We ran Stillinger-Weber (force field) on HgS [P4$_2$/mnm, No. 136] and found that its total energy with respect to the R3m structure is 89.21 meV atom⁻¹.
When 6H-SiC [P63mc] (started as P63mc (form 2)) is calculated with DFT-LDA (remark: doubtful: it includes the strain energy of another functional's geometry), the total energy with respect to the R3m structure is -0.85 meV atom⁻¹.